Simulation summary

TiSi (titanium monosilicide) (space group Pnma, No. 62), I in an interstitial position, competing low-energy geometry, I_Si plus the kicked-out Si in an off-lattice position, I coordination: 7 Ti + 3 Si, d(I–nearest ideal Si site) = 0.24 Å; r2SCAN meta-GGA; vibrational energy ħω of I in the fixed host (lowest of three modes) 20 meV; vibrational energy ħω of I in the fixed host (middle of three modes) 22 meV; vibrational energy ħω of I in the fixed host (highest of three modes) 23 meV
HfN (hafnium nitride) (space group Fm-3m, No. 225), bound I–vacancy pair, with the vacancy on the N site,, 6 Hf and 12 N around the iodine atom; r2SCAN meta-GGA; vibrational energy ħω of I in the fixed host (lowest of three modes) 29 meV; vibrational energy ħω of I in the fixed host (middle of three modes) 29 meV; vibrational energy ħω of I in the fixed host (highest of three modes) 29 meV